First-principles data

According to r2SCAN, one chlorine atom captured by a single vacancy in Rh (space group Fm$\bar{3}$m) (Cl in 12-fold Rh coordination) has a smallest ħω of the three localized Cl modes in a rigid host lattice of 14 meV, an energy quantum of the second-highest of the three localised chlorine vibrations with the host held fixed of 14 meV and a vibrational quantum hν of Cl in a rigid host (stiffest of three modes) of 21 meV.
According to r2SCAN, Cl at a vacancy trap on the Si sublattice of NiSi (space group Pnma) (Cl in 6-fold Ni coordination) has a smallest ħω of the three localized Cl modes in a rigid host lattice of 24 meV, an energy quantum of the second-highest of the three localised chlorine vibrations with the host held fixed of 28 meV and a vibrational quantum hν of Cl in a rigid host (stiffest of three modes) of 31 meV.
At the r2SCAN level, interstitial Cl in TaN (space group P-62m) (most stable site, Cl takes a site of N and pushes that atom out, Cl next to 5 Ta and 3 N, host N displaced off the lattice sites) shows a smallest ħω of the three localized Cl modes in a rigid host lattice of 43 meV, an energy quantum of the second-highest of the three localised chlorine vibrations with the host held fixed of 47 meV and a vibrational quantum hν of Cl in a rigid host (stiffest of three modes) of 62 meV.
According to r2SCAN, Cl at a vacancy trap on the Ti sublattice of TiN (space group Fm$\bar{3}$m) (6 N and 4 Ti around the chlorine atom) has a smallest ħω of the three localized Cl modes in a rigid host lattice of 38 meV, an energy quantum of the second-highest of the three localised chlorine vibrations with the host held fixed of 38 meV and a vibrational quantum hν of Cl in a rigid host (stiffest of three modes) of 51 meV.
At the r2SCAN level, interstitial chlorine diffusion in Cu (space group Fm$\bar{3}$m) (at the highest-energy saddle point for 3D diffusion, Cl coordinated by 4 Cu) shows a ħω of Cl (softer of two modes perpendicular to the path, fixed host) of 45 meV and a vibrational quantum of Cl for the higher of two modes orthogonal to the reaction coordinate (rigid host) of 45 meV.